Computed values

With PET-MAD scaled to r2SCAN, in a cluster expansion on structures that the potential relaxed and DFT didn't, we obtain for Ca2Mg2WSb2O12 (space group #12) (pair: Ca Mg) an antisite defect fraction xAS(1000 K) from a DFT-scaled MLFF cluster expansion of 0.0 % and an ordering energy from an MLIP-based cluster expansion, scaled to DFT of 75 meV per atom.